Calculated properties

We ran DFT-r2SCAN on HfNi2Si2 in I4/mmm, tetragonal (pressurized to 5 GPa) and found that its volume per atom is 13.0 Å^3/atom.